Task: estimate the Meep, on r2SCAN+U with the gap of HSE06 result for copper manganese oxide (CuMnO₂) (space group No. 12).
Answer: wire-grid extinction ratio at 365 nm 7.7 dB and wire-grid transmittance at 365 nm 81 %

Q: What does r2SCAN meta-GGA give for a (410) slab of magnesium silver arsenide (MgAgAs) (space group No. 62)?
A: The work function is 4.72 eV.

Q: What does G0W0@r2SCAN give for CsBa2Bi2O7 (space group I4/mmm)?
A: The narrowing of the bands at the Fermi level by G0W0 from r2SCAN is -12 %, the occupied bandwidth by G0W0 from r2SCAN is 6.15 eV and the quasiparticle weight Z at the Fermi level by G0W0 from r2SCAN is 0.618.

Task: estimate the G0W0@r2SCAN result for barium niobium oxide (Ba₂Nb₅O₉) (space group No. 123).
Answer: narrowing of the bands at the Fermi level by G0W0 from r2SCAN -2 %, occupied bandwidth by G0W0 from r2SCAN 9.07 eV and quasiparticle weight Z at the Fermi level by G0W0 from r2SCAN 0.653

Task: estimate the r2SCAN meta-GGA result for trigonal dititanium carbide (space group No. 166) (treated as non-magnetic).
Answer: bulk modulus 142 GPa

Task: estimate the Boltzmann equation in r2SCAN+U result for manganese palladium oxide (MnPd₃O₆) (space group No. 10) (temperature: 300) (remark: without scattering by electrons or spins; metallic, and in good metals electrons carry most of the heat; the lattice part leaves out scattering by electrons, so may be too high).
Answer: mean lattice thermal conductivity in r2SCAN+U at 300 K 24.53 W/(m K), lattice thermal conductivity in its worst direction at 300 K by the Boltzmann equation in r2SCAN+U 12.66 W/(m K) and ratio of the best direction's lattice thermal conductivity to the worst's at 300 K by the Boltzmann equation in r2SCAN+U 3.02

Q: What does r2SCAN meta-GGA give for intermetallic WMo₈ (space group No. 139)?
A: The formation energy is 0.00 eV/atom.

Task: estimate the r2SCAN+rVV10 result for lanthanum mercury telluride (LaHg₂Te) (space group No. 63).
Answer: bulk modulus 54 GPa

Task: estimate the r2SCAN meta-GGA result for Mg2Ti3O8 (space group P31c).
Answer: electronic permittivity by r2SCAN 4.47

Q: What does r2SCAN+rVV10 give for a (110) slab of Mg₃Te₂Se (space group No. 36)?
A: The surface energy is 0.48 J/m2.

Task: estimate the r2SCAN meta-GGA result for the (10-2) surface of Pt4Cu5Al (space group P-1).
Answer: work function 5.13 eV

Task: estimate the r2SCAN+rVV10 result for Ge₂Te₃ (space group No. 9).
Answer: shear modulus 12 GPa and Young's modulus 29 GPa

Q: What does r2SCAN meta-GGA give for intermetallic La₈RhIr₄ (space group No. 166)?
A: The density is 8.04 g/cm³, the energy above competing phases is 25 meV/atom, the cohesive energy is 5.72 eV/atom and the states at Fermi level is 0.71 per eV per atom.

Q: What does r2SCAN meta-GGA give for intermetallic ScIn₂ (space group No. 65)?
A: The density is 6.73 g/cm³, the energy above competing phases is -18 meV/atom, the cohesive energy is 3.41 eV/atom and the states at Fermi level is 0.45 per eV per atom.

Task: estimate the r2SCAN+rVV10 result for praseodymium tin telluride (Pr₃SnTe₂) (space group No. 15).
Answer: volume 33.0 Å³/atom

Q: What does r2SCAN+rVV10 give for Be₂Ge₂As₃P (space group No. 5)?
A: The density is 4.58 g/cm³, the energy above competing phases is 3 meV/atom and the cohesive energy is 3.84 eV/atom.

Task: estimate the r2SCAN meta-GGA result for Ti₈C₄N₃ (space group No. 12).
Answer: bulk modulus 250 GPa

Task: estimate the r2SCAN meta-GGA result for a (100) slab of yttrium palladium selenide (YPd₃Se₄) (space group No. 223).
Answer: surface energy 0.72 J/m2

Q: What does r2SCAN+U with the gap of HSE06, with independent particles give for calcium cobalt oxide (Ca₄CoO₆) (space group No. 167)?
A: The film's extinction coefficient k at 248 nm is 0.73 and the film's refractive index n at 248 nm is 1.85.

Q: What does HSE06 hybrid DFT give for calcium beryllium oxide (CaBeO₂) (space group No. 152)?
A: The lattice thermal conductivity along a at 300 K by the Boltzmann equation in HSE06 is 8.55 W/(m K), the lattice thermal conductivity along b at 300 K by the Boltzmann equation in HSE06 is 8.55 W/(m K), the lattice thermal conductivity along c at 300 K by the Boltzmann equation in HSE06 is 10.16 W/(m K), the free path beyond which half of the heat is carried at 300 K by the Boltzmann equation in HSE06 is 45.6 nm, the mean lattice thermal conductivity with one isotope of each element at 300 K by the Boltzmann equation in HSE06 is 9.16 W/(m K) and the share of the heat-carrying phonons' scattering that is by four-phonon collisions at 300 K by the Boltzmann equation in HSE06 is 4.0 %.

Q: What does AMSET without the carriers' screening of phonons (r2SCAN's bands fitted to HSE06's, with spin-orbit coupling) give for Mg₂AsN₃ (space group No. 36)?
A: The share of polar phonons in the pure crystal's scattering of holes at 900 K is 78 %, the ratio of the best axis's peak power factor with holes at 900 K by AMSET to the worst axis's at that doping is 2.7, the peak power factor with holes at 900 K by AMSET along the best axis is 12.8 μW/(cm K²), the conductivity with 10¹⁹ holes per cm³ at 900 K by AMSET is 3 S/cm and the mobility with 10¹⁹ holes per cm³ at 900 K by AMSET is 2 cm²/(V s).

Task: estimate the Boltzmann equation in r2SCAN+rVV10, with Ca's mass set to 118.7 result for calcium tin telluride (CaSn₄Te₅) (space group No. 166) (temperature: 300, mass of: Ca, mass: 118.7).
Answer: mean lattice thermal conductivity at 300 K by the Boltzmann equation in r2SCAN, with one element's mass changed 1.27 W/(m K), lattice thermal conductivity in its best direction at 300 K by the Boltzmann equation in r2SCAN, with one element's mass changed 1.31 W/(m K), lattice thermal conductivity in its worst direction at 300 K by the Boltzmann equation in r2SCAN, with one element's mass changed 1.19 W/(m K), ratio of the best direction's lattice thermal conductivity to the worst's at 300 K by the Boltzmann equation in r2SCAN, with one element's mass changed 1.10, mean lattice thermal conductivity with one isotope of each element at 300 K by the Boltzmann equation in r2SCAN, with one element's mass changed 1.27 W/(m K) and mean width of the phonons, as a share of their frequency, at 300 K by the Boltzmann equation in r2SCAN, with one element's mass changed 4.63 %

Task: estimate the isotropic Eliashberg theory in r2SCAN result for indium tin telluride (InSnTe₂) (space group No. 166).
Answer: superconducting temperature by isotropic Eliashberg theory in r2SCAN 5.0 K

Task: estimate the r2SCAN meta-GGA result for cobalt germanide (Co₇Ge) (space group No. 65).
Answer: formation energy 0.03 eV/atom